DFT results

r2SCAN on HSE06 geometries predicts that a pair made of substitutional Pt and substitutional B in elemental silicon (Si) (charge 0, spin 1/2, about C3v symmetry, nucleus: Si with 1 B at 2.07 Å and 3 Si at 2.38 to 2.40 Å, 2.07 Å from the atom with the most spin, mean of 3 alike) has a Voronoi spin population of the atom of 0.009 electrons.

PBEsol on HSE06 geometries gives a pair made of N-site C and N-site C in beta-trisilicon tetranitride [P6_3/m] (charge -1, spin 1/2, on the N site with 3 Si at a mean 1.73 Å and the N site with 3 Si at a mean 1.73 Å, about C3h symmetry, nucleus: Si with 4 N at 1.73 Å, 3.88 Å from the atom with the most spin, mean of 3 alike) (remark: this charge is never the stable one) a Voronoi spin population of the atom of 0.000 electrons.

PBEsol on HSE06 geometries gives Si-site Cr in low quartz (silicon(IV) oxide) (charge 0, spin 1, about C2 symmetry, nucleus: Si with 4 O at 1.61 to 1.62 Å, 3.13 Å from the atom with the most spin, mean of 2 alike, the lower in isotropic coupling's size of 2 such) a Voronoi spin population of the atom of 0.007 electrons.

r2SCAN on HSE06 geometries predicts that Hf-site Cr in m-hafnium(IV) oxide (charge +1, spin 1/2, about C1 symmetry, nucleus: Cr with 6 O at 1.64 to 2.22 Å, part of the defect and with the most spin) has a Voronoi spin population of the atom of 1.153 electrons.

DD-PBE0 on HSE06 geometries predicts that a vacancy of C next to a vacancy of Si in 3C-SiC [F-43m] (3C polytype, charge 0, spin 1, about C3v symmetry, nucleus: Si with 4 C at 1.83 to 1.91 Å, 1.83 Å from the atom with the most spin, mean of 6 alike) has a Voronoi spin population of the atom of 0.011 electrons.